- CrMn₂Si (chromium manganese silicide) (space group No. 123), (110) facet, film 7.9 angstroms in thickness: TASK (remark: doubtful) density of electronic states g(E) within roughly 0.2 eV on either side of the Fermi level 0.637 states/eV per atom, degree of spin polarisation around E_F -4.16 %, highest spin moment of any atom 3.615 Bohr magnetons
- TaNb₂SiC₄ (space group No. 156), neutral interstitial C, 32-atom simulation cell, with respect to the elemental phases: LAK (remark: doubtful: it includes the strain energy of another functional's geometry) formation enthalpy 2.06 eV
- LaPd₄Sn₆ intermetallic, (001) slab, slab thickness of about 10 Å, indexed in the ordered cell, Sn atoms nearest the surface replaced with Pb: optB88-vdW density of electronic states g(E) within roughly 0.2 eV on either side of the Fermi level 0.467 states/eV per atom
- CsBrF (space group No. 139): DD-RSH-CAM+SOC calculated electronic band gap 6.03 eV
- In₄Al₂B₂SbAs₇ (space group No. 8): MACE-MPA-0 (machine-learned potential) mean atomic volume 24.6 A^3/atom
- In₂Ga₃P₄As (space group No. 8), (010) facet, film 6.0 angstroms in thickness: DFT (PBEsol) surface energy 0.77 J/m2
- La₃RuSn intermetallic, (010) slab, slab thickness of about 7 Å, indexed in the ordered cell, La atoms nearest the surface replaced with Lu: DFT-LDA density of electronic states g(E) within roughly 0.2 eV on either side of the Fermi level 1.121 states/eV per atom
- MgZn5O6 (space group Pm), Ag substituting for Zn (site 3 of 5), 1 in 10: DFT (r2SCAN) cell length a 5.601 Å, b-axis length 3.243 Å, lattice parameter c 7.983 Å, mean dopant–neighbour distance over the 4 closest atoms 2.190 Å, relative change in volume per atom 2.437 %
- ScTiIrNi (space group F-43m): HISS density of electronic states g(E) within roughly 0.4 eV on either side of the Fermi level 0.504 states/eV per atom
- Sr₂Zn₂BiAsF₂ (space group No. 74): r2SCAN+D3(BJ) (remark: doubtful: it includes the strain energy of another functional's geometry) formation enthalpy -1.99 eV per atom
- BaHf4S8 (space group R-3m), neutral Hf vacancy (site 2 of 2), 26-atom cell, from the pure elements: r2SCAN+SOC (remark: doubtful: it includes the strain energy of another functional's geometry) formation enthalpy 5.64 eV
- TiAl₂ intermetallic (space group No. 141), substitutional Mn on the Al site (next to 6 Al and 6 Ti), 6.25% Mn-doped: DFT-LDA density of electronic states g(E) within roughly 0.4 eV on either side of the Fermi level 0.552 states/eV per atom, degree of spin polarisation around E_F -7.32 %, total spin magnetic moment of the cell 1.659 Bohr magnetons, highest spin moment of any atom 1.892 Bohr magnetons
- Mg₈LaZn₄ intermetallic (space group No. 12), substitutional Al on the Mg site (12-fold site), 1 out of 16: MS0 density of electronic states g(E) within roughly 0.4 eV on either side of the Fermi level 0.350 states/eV per atom
- Mn₅Fe₅Ga₂ intermetallic (space group No. 12): TASK density of electronic states g(E) within roughly 0.4 eV on either side of the Fermi level 0.578 states/eV per atom, degree of spin polarisation around E_F -40.38 %, highest spin moment of any atom 3.348 Bohr magnetons
- MgTiIrRh intermetallic (space group No. 216), neutral Mg on the Ir site, 32-atom simulation cell, with respect to the elemental phases: DFT (PBEsol) formation enthalpy 2.23 eV
- Mn8Si (space group I4/mmm), neutral Mn vacancy (next to 10 Mn and 2 Si), 27-atom cell, Mn-rich: MACE-MPA-0 (machine-learned potential) formation enthalpy 1.90 eV
- Ba₂YAg₃Bi₄ intermetallic (space group No. 115), neutral Y on the Ba site, 30-atom simulation cell, with respect to the elemental phases: hybrid DFT (HSE06) (remark: doubtful: it includes the strain energy of another functional's geometry) formation enthalpy 1.69 eV
- GaS (gallium sulfide) (space group No. 12), neutral S vacancy (site 3 of 3), supercell of 36 atoms, under sulfur-rich conditions: r2SCAN+D3(BJ) formation enthalpy 3.16 eV
- Sn₂SeS (space group No. 6): rev-vdW-DF2 threshold energy for strong absorption (10 per micrometer) 1.191 eV, reflectance R at λ = 589 nm 54.92 %, optical constant n at 589 nm 4.465, extinction coefficient at 589 nm 3.123, optical constant n at 193 nm 1.030, extinction coefficient at 193 nm 1.901
- TaPt intermetallic (space group No. 51), (001) facet, film 9.9 angstroms in thickness: MVS calculated electronic band gap 0.00 eV [measured: bulk TaPt (phase not stated): band gap 0 eV (a metal, no gap)]
- Fr₃K₂AgP₂ (francium potassium silver phosphide) (space group No. 166): DFT (PBEsol) electron band mass 0.16 m0
- Pd₁₄SnSb (palladium tin antimonide) (space group No. 123), neutral Pd vacancy (site 3 of 5), periodic cell with 32 atoms: DFT (r2SCAN) density of electronic states g(E) within roughly 0.4 eV on either side of the Fermi level 0.939 states/eV per atom
- Pt7Sn3 (space group C2/m), (100) surface, 22.8 Å film: DFT (r2SCAN) density of electronic states g(E) within roughly 0.2 eV on either side of the Fermi level 0.278 states/eV per atom
- LuZnSn₂ intermetallic (space group No. 129), (100) facet, film 6.4 angstroms in thickness: SevenNet-0 (machine-learned potential) surface energy 0.74 J/m2